DFT results

According to optB86b-vdW on r2SCAN geometries, Al impurity in tantalum(III) nitride (P-62m, No. 189) (chemical potentials bounded by the elemental phases or spontaneous vacancy formation, competing compounds not considered) (remark: the same calculation in r2SCAN missed its lab check; may not be converged with the cell's size; this route is in doubt) has an activation energy for Ta-vacancy-mediated diffusion at equilibrium under Ta-rich conditions, referenced to the most stable site of 6.83 eV and a Q (V_Ta mechanism, equilibrium, N-rich, from the most stable site) of 4.15 eV. At the optB86b-vdW on r2SCAN geometries level, Sb impurity in tantalum heminitride (P-31m, No. 162) (chemical potentials bounded by the elemental phases or spontaneous vacancy formation, competing compounds not considered) (remark: the same calculation in r2SCAN missed its lab check; this route is in doubt) shows an activation energy for Ta-vacancy-mediated diffusion at equilibrium under Ta-rich conditions, referenced to the most stable site of 5.47 eV and a Q (V_Ta mechanism, equilibrium, N-rich, from the most stable site) of 3.93 eV.